First-principles data

PET-OMat-S (machine-learned potential) predicts that monoclinic Au2Ca4SbP [P2/m, monoclinic] has a formation energy of -0.92 eV/atom.
WC predicts that monoclinic TlK2RbBr4 [P2/m, monoclinic] has a formation energy of -1.60 eV/atom.
SCAN predicts that tetragonal ZnPtSc [I4mm, tetragonal] (remark: doubtful: it includes the strain energy of another functional's geometry) has a formation energy of -1.01 eV/atom.
GGA-PBEsol predicts that rhombohedral Zn3NiSc2 [R-3m, rhombohedral] has a formation energy of -0.40 eV/atom.